DFT results

Task: estimate the TASK result for a near-interface As vacancy complexed with 2 H atoms at Al2O3/cation-terminated In0.5Ga0.5As(001) (2.0 Å into the In0.5Ga0.5As from interface 1, the upper cation-terminated (001) face of In0.5Ga0.5As against Al2O3) (remark: one site in one model; a metastable level in HSE06; the passivant doesn't stay bonded at the defect; includes a wider rearrangement of the stack; its depth differs with its charge; the same calculation in HSE06 missed its lab check).
Answer: ε(+3/+2) − E_VBM, In0.5Ga0.5As 0.24 eV